Compound & Symmetry & Case & Functional & Remark & Result \\
\hline
TiSi2-type TiGe2 & - & ε_[001] = -1.5%, uniaxial & r2SCAN & without LO-TO splitting & ω_max(Γ) 331 cm⁻¹ \\
tetragonal MgTa2Ti intermetallic & P4/mmm & - & PBEsol & - & E_f 0.20 eV/atom \\
rhombohedral ordered Hg0.5Zn0.5Te & R3m & - & SCAN+rVV10 & - & average volume per atom 30.7 Å³ per atom \\
orthorhombic Ca2AuNi2 intermetallic & Immm & - & r2SCAN & - & density of states within about 0.2 eV of the Fermi energy 0.473 states/eV per atom; Drude ħω_p (rms average over x, y and z) 3.854 eV; orientationally averaged ρλ figure of merit 17.39 10⁻¹⁶ Ω m² \\